Crystal; System; Theory; Remark; Result
rearranged form of fluorinated α-Al2O3(1-102), with terminal F and bridging F, after replacing 3.3 O per nm² by 2 F each; reaction O(surface) + 2 HF(g) → 2 F(surface) + H2O(g), 1.22 nm² cell; rev-vdW-DF2//r2SCAN+rVV10; "not checked against measurements; a rebuilt layer, which a real surface needn't reach"; "integral reaction energy at this coverage, averaged from zero coverage -1.53 eV; average reaction energy from 2.5 per nm² to this coverage -1.20 eV"
initially bare Ag(111), after adsorbing 20.8 H per nm²; reaction 1/2 H2(g) → H(surface), 0.86 nm² cell; RPBE//r2SCAN+rVV10; "r2SCAN+rVV10 missed its lab check; a rebuilt layer, which a real surface needn't reach"; "integral reaction energy at this coverage, averaged from zero coverage 0.48 eV; average reaction energy from 13.9 per nm² to this coverage 0.56 eV"
Ge(110):H (one H per top Ge atom) after 0.7 nm⁻² of the H is displaced by Br; reaction H(surface) + HBr(g) → Br(surface) + H2(g), 1.36 nm² cell; rev-vdW-DF2//r2SCAN+rVV10; r2SCAN+rVV10 missed its lab check on metals; integral reaction energy at this coverage, averaged from zero coverage -0.93 eV
initially bare Rh(111), after adsorbing 8.0 I per nm²; reaction 1/2 I2(g) → I(surface), 0.75 nm² cell; r2SCAN+rVV10; "this method missed its lab check; r2SCAN+rVV10's magnetism here may be an artefact"; "integral reaction energy at this coverage, averaged from zero coverage -1.64 eV; average reaction energy from 5.4 per nm² to this coverage -0.02 eV"